DD-PBE0 run on F_O in amorphous In-Ga-Zn-O (In:Ga:Zn = 5:1:3), at an O site originally bonded to Ga at 1.92 Å, Zn at 2.14 Å, In at 2.26 Å, In at 2.28 Å, Fermi level at the conduction band minimum, against ½F2 and ½O2 (remark: a learned potential made the glass; not checked against measurements; one site in one model) finished: formation energy at charge +1 = -0.74 eV
r2SCAN run on near-interface H_i at the GaN(0001)/pseudomorphic Al0.5Ga0.5N interface, 5.3 Å into the GaN from interface 1, the Ga face, (0001), of GaN against Al0.5Ga0.5N, bonded to 1 N at charge +1, bonded to 3 Ga at charge -1, Fermi level at the VBM of GaN, against H2 molecules (remark: one site in one model; not checked against measurements) finished: formation energy of the defect with charge q = -1 = 4.43 eV
HISS run on F_i near the SiO2/Si(001) interface in model 2, 1.3 Å into the Si from interface 1, bonded to 2 Si at charge +1, bonded to 1 Si at charge -1, Fermi level at the VBM of Si, against F2 molecules (remark: one site in one model; not checked against measurements) finished: formation energy of the defect with charge q = +1 = -4.37 eV
optB88-vdW//rev-vdW-DF2 run on Al(CH3)2 adsorbed on the mixed aluminum/scandium-terminated (111) face of Al3Sc already covered with 8.6 bromine atoms per square nanometer, 1.16 nm² cell (remark: the same calculation in rev-vdW-DF2 missed its lab check on clean surfaces; the layer rearranges into a higher form than its reference, and a lower one may exist; an adsorbed state may be short-lived) finished: formation energy relative to Al(s), CH4(g) and H2(g) = 0.32 eV
r2SCAN run on interstitial O near the interface of amorphous SiO2 on amorphous InGaZnO4 (model 2), 6.3 Å into the amorphous InGaZnO4 from interface 2, bonded to 1 Ga + 1 In + 1 Zn at charge +2, bonded to 1 Ga + 1 In + 1 Zn at charge -2, Fermi level at the VBM of amorphous InGaZnO4, against O2 molecules (remark: one site in one model; the defect moves or rebonds away from this site; not converged with the cell's size; its depth differs with its charge; not checked against measurements) finished: formation energy of the defect with charge q = -2 = 2.62 eV
r2SCAN+rVV10//rev-vdW-DF2 run on Si/Ti-terminated Ti5Si3(0001) with adsorbed CNH (remark: the same calculation in rev-vdW-DF2 missed its lab check; run without spin, with rev-vdW-DF2's change with spin added; the program warned about an electronic state; an adsorbed atom has sunk below the surface) finished: ΔE_form with CH4, NH3 and H2 gases as the energy reference = 0.05 eV
rev-vdW-DF2 run on atomic N on Me-amd-precovered (3.1 nm⁻²) Ru(0001), 1.59 nm² cell, Me-amd: N,N'-dimethylacetamidinate (remark: this method missed its lab check on clean surfaces) finished: reaction energy of formation from gaseous NH3 and gaseous H2 = -0.26 eV
RPBE//rev-vdW-DF2 run on AlHCp adsorbed on Al/Cu-terminated η2-CuAl(001) (axes b < c < a) (remark: the same calculation in rev-vdW-DF2 missed its lab check) finished: formation energy relative to Al(s), CH4(g) and H2(g) = 6.19 eV